According to PBEsol on r2SCAN geometries, an extra Rh atom in organosilicate glass (SiCOH) with one methyl group to each Si (Fermi level at mid-gap) (remark: not checked against measurements; the glass is a bond-switching model) has an energetically favored charge state of 0.00 e.